ordered In₀.₇₅Ga₀.₂₅P (Cm), -1% (100) biaxial strain
functional: DFT-PBE
hole mass (harmonic mean over directions): 0.151 m_e
energy relative to the unstrained cell: 2.272 meV/atom
mean in-plane stress, positive in tension: -1.435 GPa

Mg₂CdCaO₄ (Cm)
functional: DFT-PBEsol
hole mass (harmonic mean over directions): 2.478 m_e
shear modulus (Hill average): 28.54 GPa
Young's modulus (Hill average): 78.23 GPa
Poisson's ratio (Hill average): 0.371
longitudinal speed of sound in a polycrystal: 6.002 km/s

InGaAlP₃ (Imm2)
functional: DFT-PBE
hole mass (harmonic mean over directions): 0.229 m_e
energy relative to the P3m1 (form 1) structure: -12.02 meV/atom

Ba₃Ti₂SnO₉ (P4/mmm), pressurized to 4 GPa
functional: DFT-PBEsol
remark: doubtful
hole mass (harmonic mean over directions): 1.339 m_e

ordered MoS₀.₇₅SeTe₀.₂₅ (P3m1)
functional: optB88-vdW
remark: doubtful: the gap is so narrow that the bands may be inverted
hole mass (harmonic mean over directions): 1.334 m_e

ordered Ga₀.₅Al₁.₅BAs₃ (Cm), -1.5% biaxial strain in (001), no Poisson relaxation
functional: DFT (LDA)
hole mass (harmonic mean over directions): 0.218 m_e

V₂O₅ (P2₁/c)
functional: DFT-PBEsol
remark: doubtful
hole mass (harmonic mean over directions): 5.685 m_e

ordered Cd₂PbS₁.₅Se₁.₅ (P3m1)
functional: DFT-PBEsol
hole mass (harmonic mean over directions): 1.069 m_e

In₃Al₃PAs₅ (Cm)
functional: DFT-PBEsol
hole mass (harmonic mean over directions): 0.133 m_e

K₅NaTe₃ (P-62m)
functional: DFT-PBEsol
hole mass (harmonic mean over directions): 1.211 m_e

In2Ga2P3As (Pm), on the lattice of In2Al2P3As
functional: DFT-PBE
hole mass (harmonic mean over directions): 0.122 m_e

ordered CsSn₀.₅Ge₀.₅Br₃ (P4/m)
functional: DFT-r2SCAN
hole mass (harmonic mean over directions): 0.047 m_e